Formula	System	Functional	Remark	Segregation energy from a substitutional site in bulk Mo (negative if bound) [eV]
Sn-doped Σ13 (431)[-111] symmetric tilt grain boundary in bcc Mo	one Mo atom replaced by solute per 1.01 nm² of GB, 1.7 Å from the boundary plane	r2SCAN	this method missed its lab check	-0.20